First-principles data

[PET-OMat-S (machine-learned potential)] trigonal MoRu₂Ir₂Al₄ in P3m1: elastic stiffness constant C44 = 27.73 GPa, νH = 0.416, longitudinal sound speed in the polycrystalline material = 4.791 km/s, aggregate shear-wave velocity VS = 1.816 km/s, θD^el = 238.0 K
[DFT-PBE] orthorhombic PtNiGe₂ in Pmn2₁, +3% uniaxial deformation along [001]: cell length a = 3.623 Å, unit-cell edge length b = 5.518 Å, cell length c = 6.245 Å, density = 10.62 g/cc, average nearest-neighbor distance = 2.460 Å, minimum distance from Ge to its nearest neighbors = 2.444 Å
[PET-OMat-S (machine-learned potential)] monoclinic In₃GaP₄ in Cm, biaxial ε∥ = -1.5%, (001) plane: atomic volume = 24.5 A^3/atom
[DFT-PBE] orthorhombic NbVN₂ in Pmm2, -1.5% uniaxial deformation along [100], cell otherwise fixed: DOS near EF (about ±0.4 eV) = 0.179 states/eV per atom
[DFT-PBEsol] La2PbZrO6 in R-3: density = 6.925 g/cc, average nearest-neighbor distance = 2.191 Å, cell length a = 6.154 Å, cell length c = 14.75 Å, average Zr-site bond length (6 nearest neighbors) = 2.102 Å
[DFT-PBE] trigonal Ga₅AlN₆ in P3m1, -3.6% (10-10) biaxial strain, out-of-plane dimension fixed: elastic strain energy = 43.28 meV atom⁻¹, average in-plane stress (tensile positive) = -17.90 GPa
[RPBE] orthorhombic TiTaC₂ in Imma (remark: doubtful: it includes the strain energy of another functional's geometry): ΔHf = -0.84 eV per atom
[DFT-PBEsol] trigonal AlSc₂Ga₃N₆ in P3m1, +2% uniaxial deformation along [0001]: atomic volume = 10.0 A^3/atom